Calculated properties

The reaction Hf(NMe2)4 → HfC8H24N4(H)* (in which the surface's O-H bond parts, with what it took from the surface in brackets; Hf(NMe2)4 = tetrakis(dimethylamido)hafnium) at a full inhibitor layer of 1,2-ethanedithiol (bound by ethanedithiol + OH* → C2H5S2* + H2O; 3.3 per nm²) on amorphous HfO2 with 6.7×10¹⁴ OH/cm² (surface cell area 1.19 nm²) was studied in r2SCAN+rVV10 (remark: not checked against measurements; one patch of a glass that a learned potential made; other bonds change too), where its reaction energy (from the separated reactants to the adsorbed products) equals -1.34 eV.